PBEsol run on LuScTa2O8 (P2), Ir_{Ta} (site 1 of 2), substituted fraction x = 1/4 finished: substitution energy E_sub = 8.84 eV
PBEsol run on InAl3N4 (P3m1), Ge substituting for Al (site 1 of 3), 1 in 12 finished: substitution energy E_sub = 3.34 eV
WC run on Ga4Al2As5Sb (P3m1), Te_{As} (site 2 of 5), substituted fraction x = 1/15 (remark: doubtful: it includes the strain energy of another functional's geometry) finished: substitution energy E_sub = 0.77 eV
PBEsol run on Hf3TiAl2C2 (P3m1), Zr substituting for Ti, 1 in 4 finished: substitution energy E_sub = -0.05 eV
PBE run on HfTi3N4 (R-3m), W substituting for Ti (site 2 of 2), 1 in 12 finished: substitution energy E_sub = 3.41 eV
PBEsol run on HfTiSi2C4 (P3m1), In_{Si} (site 1 of 2), substituted fraction x = 1/8 finished: substitution energy E_sub = 2.80 eV
PBEsol run on A15 Ti3Ir, Ni_{Ir}, substituted fraction x = 1/8 (remark: doubtful: it includes the strain energy of another functional's geometry) finished: substitution energy E_sub = 1.58 eV
SevenNet-l3i5 (machine-learned potential) run on MoNbSe4 (P-6m2), Bi substituting for Mo, 1 in 4 (remark: doubtful: it includes the strain energy of another functional's geometry) finished: substitution energy E_sub = 3.36 eV